First-principles data

- amorphous InGaZnO4, In atom (bonded to 5 O; 2.99 Å from the defect) at an O vacancy (charge +2; the missing O was bonded to 1 In, 1 Ga and 2 Zn; nearest metals Zn at 1.9 Å, Ga at 2.1 Å, Zn at 2.5 Å, In at 3.0 Å and Ga at 3.1 Å): r2SCAN (remark: not checked against measurements; a learned potential made the glass; without the cell's charged background, about 0.2 eV higher per unit of positive charge; with the core hole its sign may differ) initial-state In 1s binding-energy shift (relative to its element's mean in the defect-free film) 0.10 eV, initial-state In 1s binding-energy shift (relative to the same atom without the defect) 0.43 eV
- a-InGaO (In:Ga = 1:2), In atom (bonded to 5 O; 1.91 Å from the defect) at an O vacancy (charge +2; the missing O was bonded to 1 In and 2 Ga; nearest metals In at 1.9 Å, Ga at 2.0 Å, Ga at 2.1 Å, In at 3.3 Å and In at 3.4 Å): r2SCAN (remark: not checked against measurements; a learned potential made the glass; includes a lasting rearrangement of the glass; without the cell's charged background, about 0.2 eV higher per unit of positive charge; with the core hole its sign may differ) initial-state In 1s binding-energy shift (relative to its element's mean in the defect-free film) 0.35 eV, initial-state In 1s binding-energy shift (relative to the same atom without the defect) 0.41 eV
- a-InGaZnO (In:Ga:Zn = 5:1:3), In atom (neighbours O at 2.11, 2.14, 2.21, 2.25 and 2.27 Å; H at 2.00 Å; nearest metal Ga at 3.19 Å; 2.0 Å from the defect) at interstitial H (charge -1; as H on metal; nearest metals In at 2.0 Å, In at 2.1 Å, In at 2.3 Å, Zn at 2.8 Å and Ga at 3.4 Å): r2SCAN (remark: not checked against measurements; a learned potential made the glass; usually not the lowest form at this charge; without the cell's charged background, about 0.2 eV higher per unit of positive charge; with the core hole its sign may differ) initial-state In 1s binding-energy shift (relative to its element's mean in the defect-free film) 0.17 eV, initial-state In 1s binding-energy shift (relative to the same atom without the defect) 0.39 eV